Calculated properties

Pd1 Se1 (P63/mmc, hexagonal) | GGA-PBE | density of states N(E) averaged over approximately E_F ± 0.2 eV: 0.489 states/eV per atom | average Fermi velocity: 4.431 10⁵ m/s
Li2 Sn5 (P4/mbm, tetragonal), (100) surface plane, 10.2 Å thick | r²SCAN | density of states N(E) averaged over approximately E_F ± 0.2 eV: 0.403 states/eV per atom
C3 Nb2 Ta1 (Immm, orthorhombic), (001) surface plane, 9.5 Å thick | GGA-PBE | density of states N(E) averaged over approximately E_F ± 0.2 eV: 0.384 states/eV per atom
N1 Th1, (001) film, around 13 angstroms thick, outermost thorium swapped out for hafnium | r²SCAN | density of states N(E) averaged over approximately E_F ± 0.2 eV: 0.405 states/eV per atom
Si1 Ti1 (Cmmm, orthorhombic), (010) surface plane, 4.1 Å thick | r2SCAN+rVV10 | density of states N(E) averaged over approximately E_F ± 0.2 eV: 0.414 states/eV per atom
MnP-type NiSi, (100) surface plane, 5.2 Å thick | GGA-PBE | density of states N(E) averaged over approximately E_F ± 0.2 eV: 0.722 states/eV per atom
Al2 Cu1 (P-3m1, trigonal), (0001) surface plane, 18.7 Å thick | GGA-PBE | density of states N(E) averaged over approximately E_F ± 0.2 eV: 0.392 states/eV per atom
Pb, (0001) film, around 15 angstroms thick, outermost lead swapped out for germanium | PW91 | density of states N(E) averaged over approximately E_F ± 0.2 eV: 0.579 states/eV per atom
Al2 Cu3 (C2/m, monoclinic) | GGA-PBEsol | density of states N(E) averaged over approximately E_F ± 0.2 eV: 0.247 states/eV per atom
2H-Ag, (0001) surface plane, 4.7 Å thick | MS2 | density of states N(E) averaged over approximately E_F ± 0.2 eV: 0.299 states/eV per atom
BaNi2P2 (I4/mmm), (100) surface, 7.9 Å film | LDA | density of states N(E) averaged over approximately E_F ± 0.2 eV: 0.840 states/eV per atom
delafossite PdCoO2, (11-20) surface plane, 5.6 Å thick | r²SCAN | density of states N(E) averaged over approximately E_F ± 0.2 eV: 0.379 states/eV per atom